{"formula": "orthorhombic BeSiN2", "xc": "r2SCAN+rVV10", "bulk modulus B [GPa]": 238}
{"formula": "Ga3O3N", "sg": "Ima2", "xc": "the study of doping limits (r2SCAN, against HSE06's band edges)", "p-type Fermi-level pinning energy above the valence-band maximum [eV]": 2.35, "n-type pinning energy below the CBM [eV]": -0.15}
{"formula": "NaCa3RuO6", "sg": "R-3c", "case": "(11-20) facet", "xc": "r2SCAN", "ionization potential [eV]": 3.88}
{"formula": "ErPt7", "sg": "Fm-3m", "xc": "r2SCAN", "volume [Å3/atom]": 16.1}
{"formula": "MnRuAs4", "sg": "P2_12_12", "xc": "r2SCAN", "volume [Å3/atom]": 17.4}
{"formula": "Co3Ga6Al18F", "sg": "P-6", "case": "without spin polarization", "xc": "r2SCAN", "volume [Å3/atom]": 15.7}
{"formula": "Ga2BiAs", "sg": "P-4m2", "xc": "r2SCAN+rVV10", "A({001})/A_total from the Wulff construction [%]": 0.0}
{"formula": "Ti5GeSi2", "sg": "I4/mcm", "xc": "r2SCAN", "largest site-resolved magnetic moment [Bohr magnetons]": 0.44, "net magnetization [T]": 0.00, "Fermi-level spin polarization magnitude [%]": 0.00, "magnetic energy difference ΔE = E_other − EFM (lowest-energy other order) [meV per magnetic atom]": -17}